Simulation summary

According to PBE, tetragonal cobalt yttrium silicide Co2YSi2 (I4/mmm) (on the lattice of Co2HfSi2) has a theoretical band gap Eg of 0.00 eV.